DFT results

Task: estimate the HSE06 result for orthorhombic CoUO4 (Imma).
Answer: theoretical max. energy gap near E_F 2.187 eV, theoretical HOMO-LUMO gap 2.187 eV and maximum site-projected spin moment 2.516 Bohr magnetons